{"compound": "sapphire (aluminum oxide)", "system": "Ga–Ga complex (Ga_Al–Ga_Al), charge -1, spin 1/2, about C1 symmetry, nucleus: Ga with 6 O at 1.86 to 2.12 Å, part of the defect, 2.85 Å from the atom with the most spin", "method": "DD-PBE0 on HSE06 geometries", "remark": "this charge is never the stable one; the isotropic part lacks core polarization", "Fermi contact term for ⁶⁹Ga [MHz]": 17.6, "⁶⁹Ga anisotropic hyperfine parameter b (A∥ = a + 2b) [MHz]": -0.25}
{"compound": "beta-Ga2O3", "space_group": "C2/m", "system": "Al on Ga's site next to Li on Ga's site, charge +1, spin 3/2, on the Ga site with 4 O at a mean 1.84 Å and the Ga site with 6 O at a mean 2.00 Å, about C1 symmetry, nucleus: Ga with 4 O at 1.82 to 1.89 Å, 3.64 Å from the atom with the most spin", "method": "DD-PBE0 on HSE06 geometries", "remark": "the ground state is unsure; the isotropic part lacks core polarization", "Fermi contact term for ⁶⁹Ga [MHz]": -26.1, "⁶⁹Ga anisotropic hyperfine parameter b (A∥ = a + 2b) [MHz]": 0.41}
{"compound": "gallium(III) nitride", "system": "Be–vacancy complex (Be_Ga–Va_Ga), charge -1, spin 3/2, about C1 symmetry, nucleus: Ga with 4 N at 1.93 to 1.96 Å, 4.75 Å from the atom with the most spin", "method": "r2SCAN on HSE06 geometries", "remark": "the isotropic part lacks core polarization; in a test radical the isotropic part was over 25% off the all-electron value", "Fermi contact term for ⁶⁹Ga [MHz]": -32.5, "⁶⁹Ga anisotropic hyperfine parameter b (A∥ = a + 2b) [MHz]": 0.40}